Computed values

We ran B2GP-PLYP-D3(BJ)//ωB97X-D3(BJ) on the gas-phase dissociative ionization e⁻ + BMe2(OH) → BMe2 + OH⁺ + 2 e⁻ (remark: not checked against measurements) and found that its thermochemical threshold at 0 K is 19.26 eV.
When ε-NiIn (space group P6/mmm) (r2SCAN structure) is calculated with HSE06 + Boltzmann transport with a constant mean free path (remark: the same calculation in r2SCAN missed its lab check; so anisotropic that a polycrystal's value can lie far from the mean), the ordinary Hall coefficient for B ∥ a and ωcτ ≪ 1 at 295 K (RH < 0 for electrons) is 1.25 ×10⁻¹⁰ m³/C, the low-field ordinary RH (295 K, H ∥ c) is -15.2 ×10⁻¹⁰ m³/C and the ordinary RH at 295 K (low-field limit, directional average, negative if electron-like) is -4.23 ×10⁻¹⁰ m³/C.
We ran HISS on the H-P pair (H_i–P_Si) in 4H-silicon carbide (h configuration on the Si sublattice, M(q = +1) = 1 μ_B, M(q = 0) = 0 μ_B, with the q = 0 state metastable) (remark: one charge is never the lowest (negative U); such values missed their lab check) and found that its Franck–Condon energy EFC in final charge state +1, from the ground-state geometry of initial charge state 0 is 0.60 eV, its dimensionless Huang–Rhys coupling constant S for the defect relaxing in charge state +1 from its charge 0 geometry is 11, its 1D effective phonon energy ħΩ, charge +1, +1/0 CCD is 51 meV, its Franck–Condon energy EFC in final charge state 0, from the ground-state geometry of initial charge state +1 is 0.58 eV, its dimensionless Huang–Rhys coupling constant S for the defect relaxing in charge state 0 from its charge +1 geometry is 8.4 and its 1D effective phonon energy ħΩ, charge 0, +1/0 CCD is 63 meV.
We ran r2SCAN+rVV10 on atomic H adsorbed on fluorinated α-Al2O3(0001), with 5.1 terminal F and 5.1 bridging F per nm² (coverage 0.73 per nm²) and found that its total Bader charge summed over the adsorbate atoms, net of nuclear charge is 0.01 e, its VL shift upon adsorption is -0.14 eV and its adsorbate spin magnetic moment from Hirshfeld partitioning (absolute value) is 0.73 μB.
We ran transition-state theory with Eckart tunneling on PBE0-D3(BJ)//ωB97X-D3(BJ) on the gas-phase abstraction Ir(EtCp)(chd) + H → Ir(cyclo[C(CHCH3)CHCHCHCH])(chd) + H2 (chd: 1,3-cyclohexadiene) (remark: not checked against measurements) and found that its log10 k_HPL at 100 °C (k in cm³/molecule/s) is -12.1, its log10 k_HPL at 200 °C (k in cm³/molecule/s) is -11.8, its log10 k_HPL at 300 °C (k in cm³/molecule/s) is -11.6 and its log10 k_HPL at 400 °C (k in cm³/molecule/s) is -11.4.
When Si-terminated NbSi2(10-12) with one Si atom in the surface plane replaced by B (structural relaxation displaces boron from the site) is calculated with BEEF-vdW on rescaled rev-vdW-DF2 geometries (remark: the same calculation in rev-vdW-DF2 missed its lab check on pure metals), the formation energy of substitutional B at the Si site relative to BH3(g) − 3/2 H2(g) and Si(s) is 0.24 eV and the E_seg (vs. equivalent site 4.1 Å deep, negative when this site is preferred) is -0.55 eV.
When a vacancy of O next to a vacancy of O in Cu2O (space group Pn-3m) (charge 0, atom: Cu with 1 O at 1.96 Å and 3 Cu at 2.45 to 2.46 Å, 1.5 Å from the defect) is calculated with PBEsol ΔSCF on r2SCAN geometries (remark: such values missed their lab check, which had only other elements; less sure, as charge may have moved towards the hole), the Cu 2p core-level binding energy shift from the defect-free crystal is -0.11 eV.
We ran ωB97M-V//PBE0-D3(BJ) on the gas-phase reaction Pt(MeCp)Me3 + H2O → PtMe3(OH) + MeCpH (remark: not checked against measurements; a structure keeps a stray imaginary mode) and found that its reaction enthalpy at 298 K is 165.0 kJ mol⁻¹, its ΔGr at 298 K and 1 bar is 153 kJ mol⁻¹, its ΔGr at 500 K and 1 bar is 146 kJ mol⁻¹ and its ΔGr at 700 K and 1 bar is 138 kJ mol⁻¹.
We ran RPBE//r2SCAN+rVV10 on the ligand transfer F* + TiCl4 → Cl* + TiFCl3, which hands Cl to a top Ga atom (originally bonded to 5 F) on GaF3(01-12) at its fivefold site (2.01 nm² cell) (remark: not checked against measurements) and found that its initial-state adsorption energy E_ads (negative values indicate binding) is 0.22 eV and its energy of the adsorbed products relative to the separated reactants, before desorption is 0.41 eV.
We ran HSE06 on r2SCAN geometries on an O vacancy (charge +1; the missing O was bonded to 1 In, 1 Ga and 2 Zn; nearest metals Ga at 1.9 Å, Zn at 2.0 Å, In at 2.5 Å, Zn at 2.6 Å and Zn at 3.3 Å) in amorphous InGaZnO4 (a-InGaZnO4) (remark: not checked against measurements; a learned potential made the glass; it may ionize in a larger cell; this form is never the stable one in HSE06) and found that its In, Ga and H hyperfine-induced ESR width (SD of the full spectrum about its centre) is 57.4 mT, its square root of the second central moment of the full EPR spectrum due to In, Ga and H hyperfine interactions without the nucleus contributing most is 33.6 mT and its participation ratio (PR) of the spin density as a fraction of a roughly 170-atom cell is 0.056.
We ran r2SCAN+rVV10 on an O atom (in C3H10HfNO2; bonded to H and Hf; accepting an H bond from O; one of 2 alike) of the adsorbed product of the step O-Hf(NEtMe)2(OH)* + H2O → O-Hf(NEtMe)(OH)2* + HNEtMe (earlier: Hf(NEtMe)4 binds at O-H and loses NEtMe as HNEtMe, then H2O replaces the grafted group's NEtMe with OH, releasing HNEtMe) on (101)-oriented α-cristobalite SiO2 with a single-silanol surface concentration of 4.9 × 10¹⁴ cm⁻² (areal coverage of 0.61 per square nanometer) (remark: the product may have lower forms) and found that its bond length d(O-H) is 0.96 Å, its bond length d(O-Hf) is 2.03 Å, its H···acceptor distance of the hydrogen bond accepted from O is 1.80 Å and its vertical distance above the highest heavy atom of the adsorbate-free surface is 1.4 Å.
When AlH2I adsorbed on Al3Sc(111) exposing both Al and Sc atoms is calculated with r2SCAN+rVV10//rev-vdW-DF2 (remark: the same calculation in rev-vdW-DF2 missed its lab check; some starts fell apart, so it may be short-lived), the adsorption energy, with more negative values meaning stronger binding is -2.06 eV and the energy of formation from Al(s), HI(g) and H2(g) is -2.05 eV.
When wurtzite GaN co-doped with Ca (16.7% of cation sites) and Nb (8.33% of cation sites) (zero stress, one Ga36Ca8Nb4N48 special quasirandom structure (SQS)) is calculated with r2SCAN (remark: not checked against measurements), the electromechanical coupling factor kt² is 3.2 %.
We ran r2SCAN+rVV10 on rutile TiO2 with 1 Al for Ti and 1 Ta for Ti in 8 formula units (lowest arrangement found, (110) film clamped to the lattice of SnO2, space group Cm) (remark: not checked against measurements; functionals give different space groups; for one orientation of the dopants) and found that its normalized projection of the VBM onto O atoms is 0.99, its fractional contribution of titanium to the conduction band edge is 0.91 and its fractional contribution of oxygen to the conduction band edge is 0.05.
We ran r2SCAN + T-matrix and Boltzmann transport on a Sb-on-Ge substitution (SbGe) in tetragonal germanium dioxide (q = +1, defect density 1×10²⁰ cm⁻³, RTA at 300 K, without phonon-carrier scattering) (remark: this method missed its lab check on dopants that give free carriers; the defect's scattering is probably a little low) and found that its phonon frequency f_50 at 50% of the accumulated κph is 3.9 THz and its phonon MFP Λ at κ_cum/κL = 50% is 71 nm.
We ran LC-ωPBE-D3(BJ)/SMD//B3LYP-D4 with no outer waters on the aqueous conversion of [Fe(C4H4O6)(H2O)4]⁺ (octahedral, sextet, ligand bound by 1 alcohol O and 1 carboxyl O, protonated at alcohol O and carboxyl O) to [Fe(C4H4O6)(H2O)3]⁺ (octahedral, sextet, ligand bound by 1 alcohol OH and 2 carboxyl O, protonated at alcohol O and coordinated alcohol O) (balanced by liquid water; ligand, in any protonation state: L-tartrate) (remark: not checked against measurements) and found that its standard Gibbs energy difference (products − reactants) at 25 °C is 5.1 kJ mol⁻¹.
We ran HSE06 at r2SCAN's lattice on the H-N pair (H_i–N_Si) in c-silicon (charge 0, C3v symmetry, local vibrational mode: the 3rd highest of 3, a bend or wag of H across its bond to Si, 2-fold degenerate) and found that its harmonic vibrational frequency (64-site supercell, single k-point) is 595 cm-1.
We ran harmonic transition-state theory on optB88-vdW//rev-vdW-DF2 on SiFCH3* dissociation to CH3* + SiF* on Mo3Si(110)-Si (remark: the same calculation in rev-vdW-DF2 missed its lab check on barriers) and found that its log10(k1/s⁻¹), forward step, T = 200 °C is 0.8, its log10(k1/s⁻¹), forward step, T = 300 °C is 2.9, its log10(k1/s⁻¹), forward step, T = 400 °C is 4.3 and its log10 of the reverse rate constant in s⁻¹ at 300 °C, per site at unit coverages is 4.1.
When an interstitial Ta atom (Ta_i) in wurtzite cadmium selenide (space group P6_3mc, No. 186) is calculated with DD-RSH-CAM (remark: this charge state isn't settled), the shortest Ta–Se separation, defect charge +4 is 2.41 Å, the shortest Ta–Se separation, defect charge +3 is 2.71 Å and the shortest Ta–Se separation, defect charge +2 is 2.81 Å.
When CsCl-type RuAl(110) with 15.9 O atoms per nm², deposited at random and annealed (mean of 2 samples, 101 Å² surface cell) is calculated with PBEsol + Boltzmann transport (remark: the same calculation in r2SCAN missed its lab check on pure metals), the diffuse scattering fraction 1 - p (0 for specular scattering) is 0.674, the thickness-normalized surface resistivity contribution, Δρ·t per surface, thick film, current-direction average is 7.32 μΩ cm nm, the surface-scattering contribution to the resistivity–thickness product per surface, thick-film limit, current along [001] is 4.06 μΩ cm nm and the surface-scattering contribution to the resistivity–thickness product per surface, thick-film limit, current along [1-10] is 10.60 μΩ cm nm.
We ran RPBE on rescaled rev-vdW-DF2 geometries on a substitutional Si atom in the top layer of Ir(100) (remark: the same calculation in rev-vdW-DF2 missed its lab check on pure metals; the real surface reconstructs, unlike this one) and found that its ΔE_sub (Si from Si(s), Ir to Ir(s)) is -1.10 eV and its E_seg (vs. equivalent site 3.8 Å deep, negative when this site is preferred) is -0.90 eV.
When one Ga atom on free-standing monolayer h-BN with a single B vacancy whose 3 rim atoms are replaced by O (at the transition state for passing through) is calculated with r2SCAN+rVV10, the ΔE_def(sheet) is 6.48 eV.
We ran rev-vdW-DF2 with HSE06 band edges on a Zr-on-Ti substitution (ZrTi) in tetragonal barium titanate (atoms exchanged with reservoirs of the pure elements) (remark: the perfect host is probably unstable at 0 K; not checked against measurements) and found that its defect formation enthalpy with the Fermi energy at midgap is -0.67 eV and its q minimizing the formation energy E_f(q) at EF = Eg/2 above the VBM is 0.00 e.
We ran ωB97X-D3(BJ) on gaseous MoCl4(PMe3)⁻ (quartet, anion of: tetrachloro(trimethylphosphine)molybdenum) and found that its maximum Cl–Mo–P valence angle is 97 degrees.
We ran r2SCAN on HSE06 geometries on the H-vacancy pair (H_i–V_Sn) in rutile tin dioxide (space group P4_2/mnm, No. 136) (charge -2, spin 1/2, about C1 symmetry, nucleus: Sn with 6 O at 2.05 to 2.08 Å, 4.0 Å from the atom with the most spin) (remark: the isotropic part lacks core polarization) and found that its a_iso(¹¹⁹Sn) is 29.3 MHz and its anisotropic part (A∥ − a)/2 of the ¹¹⁹Sn hyperfine interaction is -0.40 MHz.
We ran HSE06-D3(BJ)//r2SCAN+rVV10 on the reaction O-H* + HfCp(OMe)3 → O-Hf(OMe)3* + CpH (HfCp(OMe)3 = (cyclopentadienyl)trimethoxohafnium) at a full inhibitor layer of bis(dimethylamino)dimethylsilane (bound by SiMe2(NMe2)2 + H* → SiC4H12N* + C2H7N; 1.7 per nm²), less one molecule per cell, on amorphous HfO2 with 6.7 OH per nm² (1.19 nm² cell) (remark: not checked against measurements; one patch of a glass that a learned potential made) and found that its ΔE_rxn (separated reactants → adsorbed products) is -1.40 eV and its overall reaction energy, separated reactants to separated products is -0.79 eV.
We ran RPBE//r2SCAN+rVV10 on H2O adsorbed on a full inhibitor layer of methanesulfonic acid (bound by MeSO3H → CH3SO3* + ½ H2; 5.4 per nm²) on clean (111) surface of copper (simulation cell cross-section 1.48 nm²) (remark: r2SCAN+rVV10 missed its lab check on layers' densities and losses; includes a rearrangement of the surface) and found that its adsorption energy of the intact molecule, negative when bound is 0.71 eV.
When interstitial H segregated to the IrAl(110)/WC-structured TaN(0001) interface with Ta termination of the TaN (most stable interstitial site, 1.14 nm² per solute atom, 9:16 coincidence of surface unit cells, 5.9° in-plane rotation, strain in TaN of -0.4% and -4.2%) is calculated with r2SCAN (remark: not checked against measurements; an idealized interface, with no sites tried inside the TaN), the solute segregation energy from a bulk interstitial position in IrAl (negative for binding) is -1.64 eV.
We ran RPBE//rev-vdW-DF2 on O-covered NiSi2(111) surface with Si termination (atomic O adlayer) (cell cross-section 1.15 nm^2) (remark: not checked against measurements; the surface itself rearranges; at best metastable in rev-vdW-DF2; lies above a mixture of thinner and denser layers in rev-vdW-DF2; may be far too high, as forms that rebuild the surface were set aside) and found that its integral formation energy per adsorbate at 12.2 nm⁻², referred to gaseous O2 is -2.28 eV.
When an O atom (bonded to 2 In and 2 Zn at 1.94 to 2.40 Å) in amorphous indium zinc oxide with an atomic In:Zn ratio of 1:3 (quenched, defect-free, sample ID 2) is calculated with r2SCAN with semicore states (remark: such values missed their lab check; a learned potential made the glass; the sign means little, as η is near 1), the oxygen-17 quadrupolar coupling C_Q is -1.39 MHz.
We ran PW6B95-D3(BJ)//ωB97X-D3(BJ) on the vapor-phase conversion of NbF5 and AlH3 into NbHF4 and AlH2F by exchange of ligands (remark: not checked against measurements) and found that its enthalpy of reaction at 298 K is -28.5 kJ mol⁻¹.
We ran optB88-vdW//rev-vdW-DF2 on the SiH2OC(CH3)(CHC(CH3)(O)) surface species on Mo(111) (remark: the same calculation in rev-vdW-DF2 missed its lab check; some starts fell apart, so it may be short-lived) and found that its E_f (vs. CH4(g), H2O(g), SiH4(g), H2(g)) is 0.52 eV.